Calculated properties

Compound	Space group	System	Theory	Remark	Result
monoclinic HfO2	P21/c	Sc on Hf's site next to Zr on Hf's site, charge +1, spin 1, about C1 symmetry, nucleus: Zr with 7 O at 2.04 to 2.28 Å, part of the defect, 4.53 Å from the atom with the most spin	PBEsol on HSE06 geometries	-	⁹¹Zr quadrupole coupling constant C<sub>Q</sub> -17.8 MHz; Voronoi spin population of the atom -0.003 electrons
monoclinic ZrO2	P21/c	Ca on Zr's site next to Ti on Zr's site, charge -1, spin 1/2, about C1 symmetry, nucleus: Zr with 7 O at 1.99 to 2.35 Å, 2.19 Å from the atom with the most spin	PBEsol on HSE06 geometries	this charge is never the stable one	⁹¹Zr quadrupole coupling constant C<sub>Q</sub> -39.5 MHz; Voronoi spin population of the atom -0.011 electrons
HfZrO4	Pc	C on O's site next to Ti on Hf's site, polar orthorhombic phase, Hf and Zr in alternate (001) planes, charge -1, spin 1/2, on the O site with 2 Hf and 1 Zr at a mean 2.11 Å, about C1 symmetry, nucleus: Zr with 6 O at 2.03 to 2.32 Å and 1 C at 2.27 Å, 2.27 Å from the atom with the most spin	DD-PBE0 on HSE06 geometries	not checked against measurements; this charge is never the stable one	⁹¹Zr quadrupole coupling constant C<sub>Q</sub> 18.0 MHz
alpha-quartz silica	-	Zr<sub>Si</sub>-Al<sub>Si</sub> associate, charge 0, spin 1/2, about C1 symmetry, nucleus: Zr with 4 O at 1.90 to 2.03 Å, part of the defect, 2.03 Å from the atom with the most spin	PBEsol on HSE06 geometries	HSE06, which gave the structure, may spread the hole too far	⁹¹Zr quadrupole coupling constant C<sub>Q</sub> -16.4 MHz; Voronoi spin population of the atom -0.003 electrons
α-Al2O3	R-3c	Ga on Al's site next to Zr on Al's site, charge 0, spin 1/2, about C1 symmetry, nucleus: Zr with 6 O at 2.00 to 2.19 Å, part of the defect and with the most spin	PBEsol on HSE06 geometries	not checked against measurements; this charge is never the stable one	⁹¹Zr quadrupole coupling constant C<sub>Q</sub> -47.5 MHz
A-lanthanum oxide	-	Zr<sub>La</sub> defect, charge 0, spin 1/2, about Cs symmetry, nucleus: Zr with 5 O at 2.06 to 2.17 Å, part of the defect and with the most spin	HSE06	not checked against measurements; this charge is never the stable one	⁹¹Zr quadrupole coupling constant C<sub>Q</sub> -67.1 MHz; asymmetry parameter η 0.54
ZrSiO4	I41/amd	vacancy of O next to interstitial H, charge 0, spin 1/2, about Cs symmetry, nucleus: Zr with 7 O at 2.09 to 2.30 Å and 1 H at 2.36 Å, 3.76 Å from the atom with the most spin	DD-PBE0 on HSE06 geometries	not checked against measurements; this charge is never the stable one	⁹¹Zr quadrupole coupling constant C<sub>Q</sub> -43.9 MHz
C	Fd-3m	Zr on C's site, charge +1, spin 1/2, about Cs symmetry, nucleus: Zr with 12 C at 1.90 to 2.65 Å, part of the defect, 1.9 Å from the atom with the most spin	r2SCAN on HSE06 geometries	-	⁹¹Zr quadrupole coupling constant C<sub>Q</sub> 27.9 MHz; Voronoi spin population of the atom 0.155 electrons